Formula; Functional; Remark; 0 K dissociation energy [eV]
gas-phase dissociation Mo(NtBu)2(NMe2)2⁺ → Mo(NtBu)2(NMe2)⁺ + NMe2; ωB97M-V//ωB97X-D3(BJ); not checked against measurements; 2.66
gas-phase dissociation B(OEt)2⁺ → B(OEt)⁺ + OEt; ωB97M-V//ωB97X-D3(BJ); "not checked against measurements; a structure keeps a stray imaginary mode"; 6.67
WH2F2⁻(g) → WH2F⁻(g) + F(g); ωB97M-V//ωB97X-D3(BJ); "not checked against measurements; a ground state's spin is unsure"; 5.76
the gas-phase dissociation Si(NCO)⁻ → Si + NCO⁻; ωB97M-V//ωB97X-D3(BJ); not checked against measurements; 2.38
the gas-phase dissociation SnMe3(CH2tBu)⁺ → SnMe2(CH2tBu)⁺ + CH3; ωB97M-V//ωB97X-D3(BJ); not checked against measurements; 0.90
Bi⁺ + OH dissociation channel of gaseous Bi(OH)⁺; ωB97M-V//ωB97X-D3(BJ); "not checked against measurements; an atom's spin-orbit lowering may be too small"; 2.20
the gas-phase dissociation Zr(SH)4⁺ → Zr(SH)3⁺ + SH; ωB97M-V//ωB97X-D3(BJ); not checked against measurements; 1.70
gas-phase dissociation Si(nBu)F2⁻ → SiF2⁻ + nBu; ωB97M-V//ωB97X-D3(BJ); not checked against measurements; 3.03